Crystal  System  Method  Remark  Result
(-111)-oriented monoclinic HfO<sub>2</sub> after surface hydroxylation (2.3 × 10¹⁴ terminal and 2.3 × 10¹⁴ bridging OH groups/cm²)  surface Hf atom (bonded to 6 O, and to N of the adsorbate; 1.8 Å below the adsorbate-free surface's top heavy atom) beside the adsorbed product of the step O-Sn(NMe2)3* + H2O → O-Sn(NMe2)2(OH)* + HNMe2 (earlier: Sn(NMe2)4 binds at O-H and loses NMe2 as HNMe2), coverage 0.76 per nm²  HSE06 ΔSCF on r2SCAN+rVV10 geometries  its lab check passed, but had no case like this; the product may have lower forms; less sure for a transition metal in a compound  XPS chemical shift of Hf 4f7/2 from the substrate component 0.13 eV
amorphous SiO2 with 2.1 OSiMe3 and 2.1 OH per nm²  Hf atom (bonded to 4 F, and to 2 O of the surface) of intact adsorbed HfF4, coverage 0.69 per nm²  r2SCAN ΔSCF on r2SCAN+rVV10 geometries  not checked against measurements; one small patch, and a learned potential made the glass; the surface is metastable, as it has a lower form; less sure for a transition metal in a compound  Hf 4f7/2 BE shift from Hf with 4 bonded F neighbors in HfF<sub>4</sub> vapor -2.68 eV; Hf 4f7/2 initial-state shift vs. Hf bound to 4 F in HfF<sub>4</sub>(g) -1.46 eV; electronic relaxation part of the hafnium 4f7/2 XPS shift, referenced to Hf attached to 4 F in HfF<sub>4</sub> vapour -1.22 eV